1. MoNb₂O₈V (#6), +1% uniaxial strain along [100]: PBEsol largest Nb–ligand distance in the first coordination shell 2.073 Å, average transverse strain -0.416 %
2. TaNbP2 (Imm2): r²SCAN largest Nb–ligand distance in the first coordination shell 2.540 Å